Simulation summary

- ZrMoGe2Si2 [C2/m]: SOGGA DOS near EF (about ±0.2 eV) 0.314 states/eV per atom
- CsAgAlF₆ [C2, #5]: v2-sregTM DOS near EF (about ±0.2 eV) 0.637 states/eV per atom
- ordered Zr₀.₂₅Ti₀.₇₅Si₀.₅Ge₀.₅ [Pm, #6]: DFT-r2SCAN DOS near EF (about ±0.2 eV) 0.364 states/eV per atom
- TaRuPt₄ [F4̄3m, #216], fixed TaRuNi₄ cell: DFT-PBEsol DOS near EF (about ±0.2 eV) 0.765 states/eV per atom
- MgHfPt2 [Fm-3m]: DFT (LDA) DOS near EF (about ±0.2 eV) 0.464 states/eV per atom, mean Fermi speed 7.898 10⁵ m/s
- La3ZrO [Pm-3m]: DFT-PBEsol DOS near EF (about ±0.2 eV) 1.018 states/eV per atom, Hill shear modulus 32.55 GPa, E_Hill 84.38 GPa, C11 106.5 GPa, C12 50.24 GPa, C44 35.89 GPa
- BaGeSi [P-6m2]: DFT-HSE06 DOS near EF (about ±0.2 eV) 0.527 states/eV per atom
- B2 CoFe [Pm3̄m, #221]: HISS DOS near EF (about ±0.2 eV) 0.121 states/eV per atom, spin polarisation of the electronic states near the Fermi level 95.60 %, largest local magnetic moment (spin contribution) 3.416 μ_B; vs experiment: ordered moment 3 μB (CuZn type, for Fe, ordered state)
- Zr₆CuIn [Pm3̄, #200]: DFT-r2SCAN DOS near EF (about ±0.2 eV) 0.876 states/eV per atom
- In₂BP₂Sb [P3m1, #156]: vdW-DF-cx (remark: doubtful) DOS near EF (about ±0.2 eV) 0.203 states/eV per atom
- Ti5Rh [P4/mmm]: DFT (LDA) DOS near EF (about ±0.2 eV) 1.318 states/eV per atom
- MgRh₃B [Pm3̄m, #221]: LAK DOS near EF (about ±0.2 eV) 0.701 states/eV per atom
- ordered Hf₀.₅Zr₀.₅AsS [Imm2, #44]: r2SCAN+SOC DOS near EF (about ±0.2 eV) 0.167 states/eV per atom
- Ag2LaZn3 [P6/mmm]: DFT-PBEsol DOS near EF (about ±0.2 eV) 0.499 states/eV per atom, Hill shear modulus 41.21 GPa, E_Hill 107.2 GPa, C11 143.1 GPa, C12 62.01 GPa, C13 58.13 GPa
- AuCd-type MoPt, ε_biax = -2.4% in the (010) plane, all other strains zero: MS-PBEl DOS near EF (about ±0.2 eV) 0.665 states/eV per atom, mean Fermi speed 3.871 10⁵ m/s, energy relative to the unstrained structure 44.30 meV per atom, average in-plane stress (σxx + σyy)/2 (tensile > 0) -20.63 GPa
- VNbGe₄ [C2/m, #12]: BEEF-vdW DOS near EF (about ±0.2 eV) 0.401 states/eV per atom
- CsCdBi [P4/nmm, #129]: r2SCAN+SOC DOS near EF (about ±0.2 eV) 0.129 states/eV per atom
- ZrVB₄ [Immm, #71]: r2SCAN+SOC DOS near EF (about ±0.2 eV) 0.380 states/eV per atom
- YScCu₂Ga₂ [P3̄m1, #164], external pressure of 9 GPa: DFT-PBEsol DOS near EF (about ±0.2 eV) 0.497 states/eV per atom
- WCuAl [Fmmm, #69]: DFT-PBEsol DOS near EF (about ±0.2 eV) 0.444 states/eV per atom, Drude plasma energy ħω_p averaged over directions 4.000 eV, directionally averaged resistivity–mean free path product 14.75 10⁻¹⁶ Ω m²
- CSi₂ [I4₁/amd, #141]: DFT (LDA) DOS near EF (about ±0.2 eV) 0.203 states/eV per atom
- Mg₃Au₂Cu [Cmmm, #65]: DFT (LDA) DOS near EF (about ±0.2 eV) 0.276 states/eV per atom
- Mo₄Pt₃Ir [Cmm2, #35]: r2SCAN+rVV10 DOS near EF (about ±0.2 eV) 0.505 states/eV per atom
- YNi₃Mn₂ [P6/mmm, #191]: DFT (LDA) DOS near EF (about ±0.2 eV) 0.891 states/eV per atom, spin polarisation of the electronic states near the Fermi level -16.68 %, largest local magnetic moment (spin contribution) 2.955 μ_B